Crystal, Symmetry, Case, Method, Remark, Defect formation enthalpy ΔH_f [eV]
ScAl₂InO₆, R3, "neutral aluminum-site vacancy (site 1 of 2), 40-atom cell, from the pure elements", RPBE, doubtful: it includes the strain energy of another functional's geometry, 11.83
In3P2As, I-4m2, "neutral As vacancy, 30-atom cell, from the pure elements", PBEsol, -, 2.27
CuAgBr2, P-4m2, "neutral Ag vacancy, 32-atom cell, from the pure elements", PBEsol, -, -0.37
TaMoS₃Se, P3m1, "neutral sulfur-site vacancy (site 3 of 3), 24-atom cell, from the pure elements", PET-MAD-S 1.6 (machine-learned potential), doubtful: it includes the strain energy of another functional's geometry, 3.37
magnesium aluminate, Imma, "neutral oxygen-site vacancy (next to 3 Al and 1 Mg), 28-atom cell, from the pure elements", SevenNet-0 (machine-learned potential), -, 7.90
ferroelectric lithium tantalate, -, "neutral oxygen-site vacancy, 40-atom cell, from the pure elements", SevenNet-l3i5 (machine-learned potential), -, 6.00
Ca4PSbO, I4mm, "neutral Ca vacancy (6-fold site), 35-atom cell, from the pure elements", MACE-MPA-0 (machine-learned potential), -, 2.38
Al4Se3S, P3m1, "neutral Se interstitial, 32-atom cell, from the pure elements", PBE+D3(BJ), -, -0.30